formula; space group; case; method; remark; result
a-Ga-Zn-O (cation ratio Ga:Zn = 1:5); -; "O atom (bonded to 4 Zn; 2.77 Å from the defect) at interstitial H (charge -1; as a hydroxyl; nearest metals Zn at 2.4 Å, Zn at 2.5 Å, Zn at 2.6 Å, Zn at 2.6 Å and Zn at 2.8 Å)"; LAK on r2SCAN geometries; "such values missed their lab check; a learned potential made the glass; it may ionize in a larger cell; metals trap two of the electrons, and in HSE06 such forms are almost never as stable as charge +1; includes a lasting rearrangement of the glass"; nuclear quadrupole coupling constant C_Q of ¹⁷O 3.67 MHz
a-Ga-Zn-O (cation ratio Ga:Zn = 1:2); -; "Zn atom (bonded to 4 O; 3.59 Å from the defect) at an O vacancy holding one H (charge -1; as H on metal; the missing O was bonded to 3 Ga; nearest metals Ga at 1.5 Å, Ga at 1.9 Å, Ga at 2.0 Å, Zn at 2.5 Å and Zn at 3.4 Å)"; HSE06 on r2SCAN geometries; "such values missed their lab check; a learned potential made the glass; it may ionize in a larger cell; metals trap two of the electrons, and in HSE06 such forms are almost never as stable as charge +1; the sign means little, as η is near 1"; ⁶⁷Zn quadrupole coupling C_Q (eQV_zz/h) 24.8 MHz
α-quartz SiO2; P3221; C on Si's site next to interstitial Li, charge 0, spin 1/2, about C1 symmetry, nucleus: O with 1 C at 1.35 Å and 1 Si at 1.64 Å, 1.35 Å from the atom with the most spin; r2SCAN on HSE06 geometries; -; "e²qQ/h for ¹⁷O -9.35 MHz; site spin magnetisation (Voronoi-cell integration) 0.090 electrons"
TiAlN2; I41/amd; indium substituting for nitrogen, atomically ordered alloy; optB86b-vdW on r2SCAN geometries; not checked against measurements; In impurity formation energy, referenced to bulk In and N2 13.49 eV